First-principles data

When the reaction Si-Si + HF → Si-F + H-Si of one molecule with one Si-Si bond in a-Si:H (10% H, H<sub>12</sub>Si<sub>108</sub> cell) (at one 2.45 Å bond picked for a low transition state, with the attacked Si bonded to 4 Si, and the leaving Si to 4 Si at angles of 102°, 114° and 118° to the bond) is calculated with rev-vdW-DF2 on r2SCAN+rVV10 geometries (remark: barely checked against measurements; a learned potential made the glass; other bonds change too; probably about 0.2 eV too low, to judge by coupled cluster on molecules; the highest of 4 saddles; a higher saddle may lie on the way), the activation barrier (from the molecule's lowest state beside the bond) is 0.70 eV.